Calculated properties

* added Zn atom in a-Si<sub>2</sub>N<sub>2</sub>O, averaged over cells with only the lowest-energy site of each counted: PBEsol on r2SCAN geometries (remark: not checked against measurements; a learned potential made the glass; the guest binds to a flaw of the glass in some cells) transition level (0/+2) above E<sub>v</sub> 0.95 eV
* ordered Ga<sub>0.875</sub>Al<sub>0.125</sub>As (F-43m, No. 216), Au interstitial defect, ordered alloy: r2SCAN with HSE06 band edges (remark: a lower state may be missing; spin-orbit coupling matters here, and is left out; less sure for a partly filled d or f shell) transition level (−1/+1) above E<sub>v</sub> 1.20 eV, transition level (−1/+1) below E<sub>c</sub> 0.28 eV
* rutile titanium(IV) oxide (P4<sub>2</sub>/mnm, No. 136), Tc substitutional on Ti, total magnetization (μB): 0 for q = +3, 1 for q = +2: HSE (remark: depends on the cell's size) triple donor level (+2/+3) above E<sub>v</sub> 1.05 eV, triple donor level (+2/+3) below E<sub>c</sub> 2.37 eV
* F_S point defect in unsupported puckered 2D SnS: r2SCAN+rVV10 with spin–orbit coupling (remark: such values missed their lab check) double acceptor level (−2/−1) above E<sub>v</sub> 2.26 eV, double acceptor level (−2/−1) below E<sub>c</sub> -0.48 eV, vacuum-referenced (-1/-2) charge transition level -2.70 eV, transition level (−1/+1) above E<sub>v</sub> 1.29 eV, transition level (−1/+1) below E<sub>c</sub> 0.49 eV, vacuum-referenced (+1/-1) charge transition level -3.67 eV
* ordered Ga<sub>0.75</sub>Al<sub>0.25</sub>P (P-43m, No. 215), Rh substitutional on Al, ordered alloy: r2SCAN with HSE06 band edges (remark: less sure for a partly filled d or f shell; a lower state may be missing) transition level (−1/+1) above E<sub>v</sub> 0.97 eV, transition level (−1/+1) below E<sub>c</sub> 1.31 eV
* rutile germanium(IV) oxide (P4<sub>2</sub>/mnm, No. 136), C substitutional on O: HSE (remark: the host's gap may be too narrow) transition level (+2/+4) above E<sub>v</sub> 1.86 eV, transition level (+2/+4) below E<sub>c</sub> 1.91 eV, transition level (0/+2) above E<sub>v</sub> 1.92 eV, transition level (0/+2) below E<sub>c</sub> 1.86 eV
* 4H-carborundum, Ti–C complex (Ti<sub>Si</sub>–C<sub>Si</sub>), global-minimum configuration found for each charge state: HSE (remark: not checked against measurements) acceptor level (−1/0) above E<sub>v</sub> 2.82 eV, pressure dependence of the (0/-1) level above E<sub>V</sub>, d(E<sub>T</sub> − E<sub>V</sub>)/dP 12 meV/GPa, pressure coefficient of the (0/-1) transition level relative to the conduction band, as depth below the CBM -10 meV/GPa
* hexagonal lanthanum sesquioxide, Cu substitutional on La, total magnetization (μB): 0 for q = 0, 1 for q = -1: HISS (remark: it has rearranged away from the named sites; this method missed its lab check) acceptor level (−1/0) above E<sub>v</sub> 1.80 eV, acceptor level (−1/0) below E<sub>c</sub> 4.09 eV